Calculated properties

uncovered InP(110) surface, reaction NH3 → NH2* + H* (dissociative adsorption), surface cell area 1.47 nm² | ωB97M-V//r2SCAN+rVV10 (remark: not checked against measurements) | adsorption energy before reaction (negative if bound) -1.26 eV | reaction energy (from the separated reactants to the product) 0.59 eV | reaction energy (from the separated reactants to the product, at the best site found) -0.19 eV